Simulation summary

Within DFT (PBEsol), Ge4SnC3 in P3m1, #156 is found to have a theoretical E_gap of 0.0 eV. Pt4AuCuSn2 in Amm2, #38 was studied in DFT (PBEsol), where its N(E) within ~0.2 eV of E_F equals 0.360 states/eV per atom. TaNi3Cu3Ga in Pmmm, #47 (P = 12 GPa) was studied in DFT (PBEsol), where its volume per atom equals 11 A^3/atom. Within hybrid DFT (HSE06), ordered Sn0.2Si0.3Ge0.5 in C2, #5 is found to have a theoretical lowest direct bandgap of 1.477 eV. full-Heusler FeCo2Ge (P = 5 GPa) was studied in DFT (LDA), where its mean Fermi velocity ⟨v_F⟩ equals 2.400 10⁵ m/s and its largest local magnetic moment (spin contribution) equals 2.713 μB. TaMo3CN in Cm, #8 was studied in DFT (r2SCAN), where its N(E) within ~0.2 eV of E_F equals 0.518 states/eV per atom. Within DFT (LDA), Na2Hg in I4/mcm, #140 is found to have a volume per atom of 25 A^3/atom. Pd6Ge2Si in P-6 was studied in DFT (PBEsol), where its wavenumber of the lowest-lying optical phonon at the Brillouin zone centre (negative if imaginary) equals 43.45 1/cm. LaB2C2 in P4/mbm, #127 was studied in RPBE, where its N(E) within ~0.2 eV of E_F equals 0.192 states/eV per atom. Ba2ZrTiO6 in Pmm2, #25 (P = 2 GPa) was studied in DFT (PBEsol), where its longest Ti–X distance (X = first-shell neighbor) equals 2.049 Å and its ΔV/V_0 equals -1.286 %. Within PBE+D3(BJ), Al4TeSeS2 in P3m1, #156 (remark: doubtful: the gap is so narrow that the bands may be inverted) is found to have a hole effective mass (harmonic mean over directions) of 0.306 m_0. Ni2SeO in P4/mmm, #123 (P = 5 GPa) was studied in DFT (PBEsol), where its volume per atom equals 12 A^3/atom.